Simulation summary

gas-phase reaction AsMe3 + H2O → AsMe2(OH) + CH4
functional: r²SCAN-D4//PBE0-D3(BJ)
remark: not checked against measurements; the barrier from the reactants' complex may be much higher
activation enthalpy at 298 K (one step, from separated reactants): 228.5 kJ/mol

Ni(CH2CHCH2) adsorbed on Ni-terminated δ-Ni2Si(100) (axes b < a < c)
functional: r²SCAN+rVV10//rev-vdW-DF2
remark: the same calculation in rev-vdW-DF2 missed its lab check
formation energy (against Ni(s), CH4(g) and H2(g)): 2.15 eV

elementary step CH₂NH₂* + * → CHNH₂* + H* on W(110)
functional: RPBE//rev-vdW-DF2
activation barrier from the adsorbed reactant: 0.56 eV

Ru(0001) with Cr in a quarter of its top layer
functional: RPBE
remark: the added element's arrangement is assumed
work function: 4.68 eV

Zn(C2H5)(dmap) adsorbed on Ni(111), dmap: 1-dimethylamino-2-propoxide
functional: rev-vdW-DF2
C-N bond length within the adsorbate: 1.48 Å

SiHOCH(CH₃)₂* decomposition to SiOCH(CH₃)₂* + H* on the Si termination of C49-TiSi₂(021) in the a < c < b cell setting
functional: harmonic transition-state theory on rev-vdW-DF2
remark: this method missed its lab check on barriers
log10 of the backward rate constant in s⁻¹ (300 °C, per site at unit coverages): 6.5

wurtzite beryllium oxide (space group #186), P replacing O, charge state 0, 1 unpaired electron, defect density 1e20 cm⁻³, isotropic average
functional: PBEsol (partly with r²SCAN force constants) + T-matrix and Boltzmann transport
remark: the same calculation in r2SCAN missed its lab check; leaves out scattering by the defect's spin or reorientation; the change in the bonds probably reaches beyond the atoms calculated; from a small supercell, whose images affect the defect strongly; rough, as an atom is too loosely held to be harmonic
lattice thermal conductivity at 300 K (free paths limited by boundaries to 20 nm): 39.8 W/(m K)
lattice thermal conductivity at 300 K (free paths limited by boundaries to 100 nm): 77.4 W/(m K)
lattice thermal conductivity at 300 K (free paths limited by boundaries to 1000 nm): 109 W/(m K)

O vacancy near the interface of monoclinic-phase HfO₂(001) on an amorphous SiO₂ layer, 0.2 Å into the monoclinic HfO2 from interface 1, at a site bonded to 2 Hf + 1 Si, Fermi level at the VBM of monoclinic HfO2, against O2 molecules
functional: HSE06 hybrid DFT
remark: one site in one model; the defect moves or rebonds away from this site; not checked against measurements
formation energy (charge +2): -3.54 eV